DFT results

| Formula | Space group | Case | Theory | Result |
|---|---|---|---|---|
| CaAg<sub>2</sub>O<sub>4</sub> | I4<sub>1</sub>/a, no. 88 | - | r2SCAN meta-GGA | formation energy -1.12 eV per atom |
| SrAg<sub>3</sub>As<sub>2</sub> | C2/m, no. 12 | - | r2SCAN+rVV10 | bulk modulus 70 GPa |
| Hf<sub>3</sub>Zr<sub>3</sub>N | Fd-3m, no. 227 | - | r2SCAN meta-GGA | formation energy -0.30 eV per atom |
| Mn2Ge3O8 | C2/m | (100) surface | the study of adsorption in HSE06 (starting from r2SCAN's structures) | adsorption energy of OH by HSE06 0.46 eV |
| KPrTe<sub>2</sub>(0001) slab | R-3m, no. 166 | - | r2SCAN+rVV10 | surface energy 0.48 J/m² |
| BiSb3Se6 | P21/m | (10-2) surface, slab: large | the study of adsorption in HSE06 (starting from r2SCAN+rVV10's structures) | adsorption energy of CO by HSE06 -0.02 eV |
| MgCd<sub>2</sub>Se<sub>3</sub>(010) slab | Imm2, no. 44 | - | the study of adsorption in HSE06 (starting from r2SCAN+rVV10's structures) | adsorption energy of O by HSE06 2.19 eV; adsorption energy of S by HSE06 1.08 eV; adsorption energy of O less that of S by HSE06 1.10 eV |
| Mo3RbTe3 | P6_3/m | - | r2SCAN meta-GGA | formation energy -0.60 eV per atom |
| CdZnSi<sub>2</sub>P<sub>4</sub> | I-4, no. 82 | - | r2SCAN+rVV10 | bulk modulus 90 GPa |
| Nd<sub>3</sub>CuGa<sub>3</sub> | C2/m, no. 12 | - | r2SCAN meta-GGA | formation energy -0.60 eV per atom |
| CaRh<sub>3</sub>Si<sub>2</sub> | Imma, no. 74 | - | r2SCAN meta-GGA | calculated band gap 0.00 eV |
| Mn(NO<sub>3</sub>)<sub>2</sub> | Pa-3, no. 205 | - | r2SCAN+rVV10 | shear modulus 9 GPa; Young's modulus 25 GPa |